Crystal; Case; Method; Remark; Result
P substituting for Si at the coincidence interface of tetragonal MoSi2(110) with TiN(001); one solute atom per 1.06 nm², matched at 6:12 surface cells, rotated by 1.7°, TiN strained by 2.7% and -3.8%; PBEsol; "not checked against measurements; an idealized interface, with no sites tried inside the TiN"; minimum segregation energy over all sites, relative to a substitutional site in bulk MoSi2 (negative if bound) -0.56 eV
B substituting for Si at the coincidence interface of tetragonal MoSi2(110) with β-Si3N4(0001); substituting for Si 1.9 Å from the interface plane, one solute atom per 0.53 nm², matched at 3:1 surface cells, rotated by 29.9°, Si3N4 strained by 3.1% and 2.8%; r2SCAN; "not checked against measurements; an idealized interface, with no sites tried inside the Si3N4; the solute relaxes over 1 Å off that site"; segregation energy E_seg (zero: solute substituting in bulk MoSi2, negative: bound) -0.39 eV
Mn substituting for Mo at the (103)[010] symmetric tilt grain boundary in C11b MoSi2; one solute atom per 0.99 nm²; r2SCAN; not checked against measurements; minimum segregation energy over all sites, relative to a substitutional site in bulk MoSi2 (negative if bound) -0.26 eV